{"compound": "trigonal C6Si3Ti2V", "space_group": "P3m1", "system": "under 2 GPa pressure", "method": "TASK", "density of states within about 0.4 eV of the Fermi level [states/eV per atom]": 0.261}